Relaxed structures from a DFT study of a free-standing (100) film of 6 cation layers cut from polar orthorhombic (Pca21) Hf0.5Zr0.5O2; polar axis c, Hf and Zr in alternate planes, 1×2 cell, bare, doped with 2 Dy for Hf and 1 O vacancy per 51 Å² cell

They can include metastable forms, forms that only their symmetry keeps from distorting, and reference structures, such as a clean host or a free molecule. Many lattices were held, and may come from another functional. Learned potentials proposed many of the starting structures, and made any amorphous part.

A film (2 Dy, 10 Hf, 47 O and 12 Zr atoms), relaxed in r2SCAN+rVV10:
71
Lattice="5.0387 0 0 0 10.1229 0 0 0 29.5" pbc="T T F"
O 4.918 5.65 7.014
O 4.792 0.34 7.124
O 2.273 2.73 7.179
O 2.372 7.931 7.348
Zr 1.086 4.283 7.853
Zr 1.046 9.299 8.073
Hf 3.58 1.609 8.171
Hf 3.685 6.698 8.217
O 4.826 3.066 8.705
O 2.607 5.132 8.862
O 4.945 8.045 9.125
O 2.47 0.12 9.193
O 0.06 5.48 9.613
O 4.988 0.444 9.722
O 2.617 2.522 9.911
O 2.582 7.596 10.1
Zr 3.864 4.052 10.475
Zr 3.805 9.181 10.696
Hf 1.346 1.328 10.934
Hf 1.164 6.528 10.985
O 0.142 2.848 11.424
O 2.432 5.02 11.656
O 4.713 7.719 11.859
O 2.348 9.928 11.972
O 4.934 5.164 12.131
O 4.849 0.275 12.31
O 2.344 2.342 12.578
O 1.895 7.108 12.984
Zr 1.102 3.863 13.173
Hf 3.676 6.227 13.29
Dy 0.914 8.942 13.525
Zr 3.53 1.134 13.655
O 4.822 2.666 14.109
O 2.569 4.873 14.39
O 4.138 7.695 14.576
O 5.038 5.13 14.719
O 2.463 9.888 14.845
O 4.968 0.237 15.149
O 2.551 2.315 15.258
Zr 3.919 3.736 15.779
Dy 1.471 6.106 16.003
Zr 3.966 8.908 16.225
Hf 1.422 1.061 16.362
O 0.73 8.055 16.589
O 0.196 2.649 16.856
O 2.737 4.734 17.171
O 2.683 9.952 17.421
O 2.933 7.36 17.523
O 0.205 5.219 17.588
O 0.133 0.01 17.881
O 2.453 2.168 17.994
Zr 1.192 3.633 18.543
Zr 1.427 8.53 18.556
Hf 3.756 5.943 18.764
Hf 3.706 0.951 19.023
O 4.95 7.535 19.384
O 4.946 2.472 19.584
O 2.514 4.648 19.753
O 2.404 9.75 19.913
O 5.024 4.917 20.316
O 2.55 7.17 20.254
O 2.691 2.009 20.733
O 4.891 10.03 20.654
Hf 1.437 5.878 21.314
Zr 3.831 8.462 21.317
Zr 3.946 3.43 21.364
Hf 1.413 0.763 21.576
O 0.137 7.214 22.119
O 0.226 2.272 22.31
O 2.68 4.741 22.336
O 2.566 9.539 22.486
